Calculated properties

Y<sub>3</sub>Mg<sub>3</sub>Au<sub>2</sub>Zn [P-62m, hexagonal] | r2SCAN | mean atomic volume: 22.6 A^3/atom
NaTl<sub>2</sub>NpCl<sub>6</sub> [C2/m, monoclinic] | r2SCAN+U | mean atomic volume: 30.5 A^3/atom
RbBiSnBr<sub>6</sub> [P312, trigonal] | r2SCAN+rVV10 | mean atomic volume: 38.9 A^3/atom
K<sub>2</sub>TiBr<sub>4</sub>Cl<sub>2</sub> [C2/m, monoclinic] | r2SCAN+rVV10 | mean atomic volume: 28.4 A^3/atom
Dy<sub>2</sub>Fe<sub>17</sub>C<sub>3</sub> [R-3m, rhombohedral] | r2SCAN | mean atomic volume: 12.4 A^3/atom
YFe<sub>2</sub>Br<sub>8</sub> [Cm, monoclinic] | r2SCAN+U+rVV10 | mean atomic volume: 31.8 A^3/atom
AcRuIrSi<sub>2</sub> [I-4m2, tetragonal] | r2SCAN | mean atomic volume: 18.9 A^3/atom
Tl<sub>2</sub>AgZnBr<sub>5</sub> [Cmc2<sub>1</sub>, orthorhombic] | r2SCAN+rVV10 | mean atomic volume: 29.5 A^3/atom
YMg<sub>3</sub>Rh [P2<sub>1</sub>/m, monoclinic] | r2SCAN | mean atomic volume: 21.8 A^3/atom
La<sub>6</sub>RuRhPt<sub>2</sub> [R3, rhombohedral] | r2SCAN | mean atomic volume: 30.4 A^3/atom
LaMn4Ga8 [I4/mmm] | r2SCAN | mean atomic volume: 16.6 A^3/atom
Hf<sub>2</sub>MnCo [P4/mmm, tetragonal] | r2SCAN | mean atomic volume: 15.6 A^3/atom
Na5FeCl8 [Cmmm] | r2SCAN+U+rVV10 | mean atomic volume: 23.8 A^3/atom
Ag<sub>5</sub>HgSbO<sub>6</sub> [P-31c, trigonal] | r2SCAN | mean atomic volume: 14.5 A^3/atom
Am<sub>5</sub>As<sub>2</sub>O<sub>10</sub>Cl [C2/m, monoclinic] | r2SCAN | mean atomic volume: 15.6 A^3/atom
Cs<sub>4</sub>K<sub>2</sub>BiAs [P-6m2, hexagonal] | r2SCAN+rVV10 | mean atomic volume: 47.3 A^3/atom
Ti<sub>2</sub>CrIr<sub>2</sub>AgAl<sub>2</sub> [P-4m2, tetragonal] | r2SCAN | mean atomic volume: 14.5 A^3/atom
Y<sub>2</sub>TaIr<sub>4</sub>Ga<sub>3</sub> [P-4m2, tetragonal] | r2SCAN | mean atomic volume: 18.4 A^3/atom
Li4Np3VSe8 [R-3m] | r2SCAN | mean atomic volume: 23.0 A^3/atom
LaCo<sub>2</sub>Si [Cmcm, orthorhombic] | r2SCAN | mean atomic volume: 17.1 A^3/atom
Ba<sub>4</sub>La<sub>4</sub>Cu<sub>4</sub>O<sub>9</sub>(BO<sub>3</sub>)<sub>3</sub> [Pmm2, orthorhombic] | r2SCAN | mean atomic volume: 14.4 A^3/atom
ThZrF8 [P21/c] | r2SCAN | mean atomic volume: 14.3 A^3/atom
Tl<sub>5</sub>I<sub>5</sub>Br [C2/m, monoclinic] | r2SCAN+rVV10 | mean atomic volume: 41.0 A^3/atom
Ca<sub>3</sub>Mg<sub>2</sub>In<sub>9</sub> [Immm, orthorhombic] | r2SCAN | mean atomic volume: 26.1 A^3/atom